Calculated properties

r²SCAN molecular dynamics run on initially clean Cu(111) surface with H at a coverage of 4.6 × 10¹⁴ cm⁻², recoil ejection of Cu from the surface, Cu launched straight out along the surface normal, E_recoil = 5.359 eV, 9×Cu-Cu + 2×Cu-H bonds, 0.91 Å under the highest atom, A = 0.66 nm², T = 0 K, one run finished: local magnetic moment in the atomic spheres of the Cu at 13.99 fs = 0.00 μ_B, local magnetic moment in the atomic spheres of the Cu at 27.19 fs = 0.00 μ_B, local magnetic moment in the atomic spheres of the Cu at 40.39 fs = 0.00 μ_B, local magnetic moment in the atomic spheres of the Cu at 55.79 fs = 0.00 μ_B, local magnetic moment in the atomic spheres of the Cu at 73.39 fs = 0.00 μ_B, local magnetic moment in the atomic spheres of the Cu at 97.59 fs = 0.00 μ_B